MACE-MPA-0 (machine-learned potential) run on ordered Cd0.75Hg0.25S0.5Se0.5 (Pmm2, orthorhombic), -0.75% biaxial strain parallel to (100) finished: ΔE vs. the undeformed cell = 0.670 meV/atom, average in-plane stress (tensile positive) = -0.506 GPa
r2SCAN+rVV10 run on MgNaAs (P4/nmm, tetragonal), -1.5% biaxial strain parallel to (001) finished: ΔE vs. the undeformed cell = 0.891 meV/atom, average in-plane stress (tensile positive) = -1.124 GPa